W2SiS6 (P2) by an optimally tuned hybrid (PBE-based) -> tuned fraction of short-range exact exchange 6.9 %, spread of the Wannier function used for tuning 4.30 Å²
Ag₄CuAl₂F₁₂ (No. 2) by hybrid DFT (HSE06) -> calculated minimum direct band gap 3.49 eV, calculated E_gap with SO coupling 3.40 eV
BaBi₂Te₄ (No. 62), (201)-oriented surface by r2SCAN+rVV10 (remark: may be polar) -> surface energy γ 0.48 J/m^2
Pb₁₁GdSbTe₁₇ (No. 1), (121̄)-oriented surface by r2SCAN+rVV10 (remark: may be polar) -> surface energy γ 0.39 J/m^2
PaNi (No. 63) by DFT (r2SCAN) -> calculated energy band gap 0.00 eV
Rb₁₀LaIr₉O₃₀ (No. 166) by hybrid DFT (HSE06) -> calculated energy band gap 1.16 eV
ScTa₂₄As₁₆S₁₆ (No. 6) by DFT (r2SCAN) -> modulus of elasticity in shear 54 GPa, Young's modulus of elasticity 135 GPa
CsKSr2Mg8Al6Si2N16 (P2/m) by DFT (r2SCAN) -> modulus of elasticity in shear 81 GPa, Young's modulus of elasticity 200 GPa